Computed values

* wz-ZnO:Na,Al with 4.17% Na and 4.17% Al as percentages of all cation sites, fully relaxed, single Zn44Na2Al2O48 SQS: r²SCAN (remark: not checked against measurements) kt² 7.9 %
* B1-phase AlN with Sc occupying 20.8% of cation sites, fully relaxed, single Al38Sc10N48 SQS: LDA (remark: the same calculation in r2SCAN+rVV10 missed its lab check) energy relative to the wurtzite-type (B4) structure 74.1 meV per formula unit